amorphous InGaZnO₄ (a-InGaZnO₄), O atom (bonded to 1 In, 2 Ga and 1 Zn; 2.98 Å from the defect) at an O vacancy (charge 0; the missing O was bonded to 1 In, 1 Ga and 1 Zn; nearest metals Zn at 1.7 Å, Ga at 1.7 Å, In at 2.5 Å, Ga at 2.6 Å and In at 2.9 Å)
functional: r²SCAN
remark: such values missed their lab check; a learned potential made the glass; includes a lasting rearrangement of the glass
nuclear quadrupole coupling constant C_Q of ¹⁷O: 2.16 MHz
quadrupolar asymmetry parameter η_Q: 0.33